PBE gives NaSrIn₃P₄ (P4̄3m) (+2% biaxial strain in the (001) plane) an average volume per atom of 29 Å^3/atom.
PBEsol gives VNiF (R3m) (-1.5% biaxial strain in the (0001) plane) an average volume per atom of 11 Å^3/atom.